- KCuCrF6 (I-4m2): DFT-r2SCAN ΔE_f -2.68 eV/atom